Computed values

## YAgGa [Imm2]
DFT (r2SCAN) results
ω_p: 3.46 eV
root-mean-square Fermi velocity: 5.08 ×10⁵ m/s
ρλ: 22.2 ×10⁻¹⁶ Ω m²
min. plasma freq.: 3.04 eV
maximum plasma frequency: 3.66 eV
figure of merit ρλ along the optimal transport axis: 17.1 ×10⁻¹⁶ Ω m²

## thallium cadmium triiodide [Pnma]
r2SCAN+rVV10 results
mean Tl Bader volume: 32.1 Å³
mean Cd Bader volume: 18.7 Å³
mean I Bader volume: 43.0 Å³

## CaLa3Ni8 [R3m]
DFT (r2SCAN) results
real part of the dielectric function at 633 nm: -0.14
absorptive part ε_2 of the complex permittivity for 633 nm light: 21

## C₂H₈B₂F₆LiNO [Cmcm]
r2SCAN+rVV10 results
elastic tensor component C44: 13.0 GPa
elastic tensor component C55: 12.5 GPa
elastic tensor component C66: 10.7 GPa

## SrMnGe [P4/nmm]
DFT (r2SCAN) results
effective mass of holes in the a–b plane: 0.24 mₑ
effective hole mass along the crystallographic c axis: 16 mₑ

## Rb₂PmBiS₄ [P2/m]
r2SCAN+rVV10 results
CBM effective mass: 0.46 mₑ

## Na2TaNbN4 [P2/m]
DFT (r2SCAN) results
heat of formation: -1.05 eV atom⁻¹

## YZn₄ [I4/mmm]
DFT (r2SCAN) results
heat of formation: -0.36 eV atom⁻¹